DFT results

ordered ZnS₀.₅Se₀.₅ [Pm], bromine on the sulfur site (site 3 of 3), 1 of 6 replaced / r2SCAN / lattice constant a 6.847 Å / unit-cell parameter b 3.971 Å / length of lattice vector c 9.686 Å / doped-site bond distance d_avg, averaged over the 4 nearest neighbours 2.670 Å / lattice volume change on a per-atom basis 4.017 %
PtPd3Ga4 [R3], Zn substituting for Ga (next to 6 Ga, 6 Pd and 1 Pt), 1 in 16 / r2SCAN / lattice constant a 6.945 Å / length of lattice vector c 8.473 Å / doped-site bond distance d_avg, averaged over the 13 nearest neighbours 2.813 Å / lattice volume change on a per-atom basis -0.184 %
Li₂TiTeO₆ [R3], sodium on the lithium site (3-fold site), 1 of 8 replaced / r2SCAN / lattice constant a 5.105 Å / length of lattice vector c 13.36 Å / doped-site bond distance d_avg, averaged over the 3 nearest neighbours 2.131 Å / lattice volume change on a per-atom basis 2.012 %
Sr2SnO4 [Cmce], P substituting for Sn, 16.7% P / r2SCAN / lattice constant a 5.665 Å / unit-cell parameter b 12.55 Å / length of lattice vector c 5.731 Å / doped-site bond distance d_avg, averaged over the 6 nearest neighbours 1.778 Å / lattice volume change on a per-atom basis -2.098 %
Cs₄CrTe₄ [I-42m] / r2SCAN / lattice constant a 7.650 Å / length of lattice vector c 15.18 Å / crystal density 4.090 g/cm3 / average nearest-neighbor distance ⟨d_NN⟩ 3.140 Å / minimum atomic pair distance r_min 2.563 Å
GaB4P5 [Imm2], Si substituting for B (site 1 of 2), 1 in 12 / r2SCAN / lattice constant a 3.357 Å / unit-cell parameter b 17.03 Å / length of lattice vector c 4.730 Å / doped-site bond distance d_avg, averaged over the 4 nearest neighbours 2.218 Å / lattice volume change on a per-atom basis 2.830 %
W₅Mo₂C₇ [P-6m2] / r2SCAN / lattice constant a 2.916 Å / length of lattice vector c 19.84 Å
In₇P₃As₃Sb [Imm2], selenium on the phosphorus site (site 2 of 3), 1 of 6 replaced / r2SCAN / lattice constant a 4.342 Å / unit-cell parameter b 4.337 Å / length of lattice vector c 42.77 Å / doped-site bond distance d_avg, averaged over the 4 nearest neighbours 2.747 Å / lattice volume change on a per-atom basis 2.155 %
Ir₃Si [I4/mcm] / r2SCAN / lattice constant a 5.244 Å / length of lattice vector c 7.978 Å [observed: a = 5.22, c = 7.95 Å (U3Si type)]
antiperovskite MgCo3C [Pm-3m], Cu substituting for Mg, 12.5% Cu / PBEsol / lattice constant a 3.721 Å / doped-site bond distance d_avg, averaged over the 12 nearest neighbours 2.589 Å / lattice volume change on a per-atom basis -0.537 %
CoCu2Al4 [C2/m] / r2SCAN / lattice constant a 8.355 Å / unit-cell parameter b 2.776 Å / length of lattice vector c 7.985 Å
Sn₃Te₂S₂ [P-1] / PBEsol / lattice constant a 4.033 Å / unit-cell parameter b 6.826 Å / length of lattice vector c 7.831 Å / crystal density 5.650 g/cm3 / average nearest-neighbor distance ⟨d_NN⟩ 2.767 Å / mean interatomic distance between tellurium and its 5 nearest neighbouring atoms 3.100 Å
ScZr₉In₂ [P4/mmm], lead on the indium site, 1 of 4 replaced / r2SCAN / lattice constant a 4.495 Å / length of lattice vector c 13.56 Å / doped-site bond distance d_avg, averaged over the 12 nearest neighbours 3.187 Å / lattice volume change on a per-atom basis 0.396 %
Hf₅ZrC₃N₃ [P3m1] / r2SCAN / lattice constant a 3.252 Å / length of lattice vector c 15.93 Å
ScPdNiSi₃ [C2/m] / r2SCAN / lattice constant a 5.449 Å / unit-cell parameter b 5.446 Å / length of lattice vector c 12.39 Å
Hf2Pt2InSb [I-42d] / r2SCAN / lattice constant a 6.342 Å / length of lattice vector c 12.73 Å / crystal density 12.76 g/cm3 / average nearest-neighbor distance ⟨d_NN⟩ 2.738 Å / minimum atomic pair distance r_min 2.730 Å